{"formula": "gaseous Co(acac)(C4H6)", "case": "name: (acetylacetonato)(butadiene)cobalt", "xc": "G0W0@ωB97X-D3(BJ)//ωB97X-D3(BJ)", "remark": "not checked against measurements; spin-contaminated", "ionisation energy of occupied level 1, counted from the highest, degenerate levels grouped [eV]": 7.2, "ionisation energy of occupied level 2, counted from the highest, degenerate levels grouped [eV]": 7.7, "ionisation energy of occupied level 3, counted from the highest, degenerate levels grouped [eV]": 7.9, "ionisation energy of occupied level 4, counted from the highest, degenerate levels grouped [eV]": 8.3, "ionisation energy of occupied level 5, counted from the highest, degenerate levels grouped [eV]": 8.5, "ionisation energy of occupied level 6, counted from the highest, degenerate levels grouped [eV]": 8.8}
{"formula": "tetragonal tin monoxide", "case": "complex formed by substitutional yttrium on the tin site and substitutional yttrium on the tin site (Y(Sn)–Y(Sn)), charge 0, atom: Y with 5 O at 2.10 to 2.26 Å, part of the defect", "xc": "r²SCAN ΔSCF", "remark": "such values missed their lab check, which had only other elements", "initial-state term of ΔEB(Y 3d) (reference: Y on the Sn site, defect charge +1) [eV]": -1.32}
{"formula": "bare AlN(10-10)", "case": "O atom (bonded to C, and to Al of the surface; O-C 1.30 Å, O-surface Al 1.90 Å) of intact adsorbed CoCp(CO)2, coverage 1.08 per nm²", "xc": "r²SCAN ΔSCF on r²SCAN+rVV10 geometries", "remark": "its lab check passed, but had no case like this", "O 1s binding energy (referenced to the vacuum level of the adsorbate-free surface, calibrated to one measured line) [eV]": 537.07}
{"formula": "non-crystalline InGaZnO4", "case": "O atom (bonded to 2 In and 2 Ga; 2.86 Å from the defect) (the higher in coupling of 2 such) at an O vacancy with one H 3.5 Å away (charge -1; as H on metal; the missing O was bonded to 3 In and 1 Zn; the metals nearest to the vacant site are Zn at 1.5 Å, Zn at 1.7 Å, Zn at 1.8 Å, Zn at 2.4 Å and Zn at 3.2 Å)", "xc": "LAK on r²SCAN geometries", "remark": "such values missed their lab check; a learned potential made the glass; metals trap two of the electrons, and in HSE06 such forms are almost never as stable as charge +1; includes a lasting rearrangement of the glass", "¹⁷O C_Q [MHz]": 2.14}